compound & space group & method & result \\
\hline
Fr$_{2}$TcF$_{7}$ & C2/c & hybrid DFT (HSE06) & calculated band-gap energy 3.87 eV \\
NiAlTeO6 & P42nm & r2SCAN+U & unsigned quadrupole coupling constant (QCC) of Al 6.76 MHz; highest nuclear quadrupole resonance frequency of aluminum 1.89 MHz; EFG tensor eigenvalue V$_{zz}$ for Te 11.7 ×10²¹ V/m²; EFG asymmetry (Te) 0.60 \\
TlCdO(AsO$_{4}$) & C2/c & DFT (r2SCAN) & formation energy relative to the convex hull 32 meV per atom; cohesive energy (E$_{coh}$) 3.72 eV/atom; density 7.01 g/cm³; formation energy E$_{f}$ calculated with spin–orbit coupling (SOC) -1.180 eV/atom \\
Ti2Rh3Pd3 & Pmmm & DFT (r2SCAN) & σ$_{abs}$/V for a small spherical nanoparticle in water at λ = 400–700 nm 7.4 μm²/μm³; σ$_{abs}$/V for a small spherical nanoparticle in water at λ = 700–1350 nm 2.6 μm²/μm³ \\
KLiWF$_{6}$ & C2/c & r2SCAN+U & electron DOS effective mass 21 mₑ; N$_{c}$ at room temperature 2.5e+21 cm⁻³; spacing of the two lowest conduction bands in the spin channel of the CBM 0.00 eV; E$_{CBM}$(opposite spin) − E$_{CBM}$ 1.01 eV; effective mass (holes) 38 mₑ; effective hole mass for density of states calculations 12 mₑ \\
WP$_{3}$O$_{9}$ & Cc & r2SCAN+U & formation energy relative to the convex hull 0.0 meV per atom; density 4.02 g/cm³ \\
La$_{2}$YTe$_{4}$ & I-42d & r2SCAN+rVV10 & interband part of Im ε(ω) at a photon energy of 3 eV 11; interband part of Im ε(ω) at a photon energy of 5 eV 9.5 \\
CaLaCrTiO$_{6}$ & Pc & r2SCAN+U & m$_{e}$* 1.30 mₑ \\
HfTaFeCo & F-43m & DFT (r2SCAN) & cell volume per atom 15.0 A^3/atom \\
NASICON-type lithium iron(III) phosphate & - & r2SCAN+U & shear modulus of elasticity 52.7 GPa; Young's modulus of elasticity 135 GPa; Poisson's ratio 0.28; density 3.07 g/cm³; bulk modulus under hydrostatic loading 99.3 GPa; universal anisotropy index A^U 0.21 \\
CsNaPH & P3m1 & r2SCAN+rVV10 & valence-band separation E$_{v1}$ − E$_{v2}$ 0.00 eV \\
KMnHP$_{3}$O$_{10}$ & C2/c & r2SCAN+U & net magnetic moment μ 0.00 μ_B/atom \\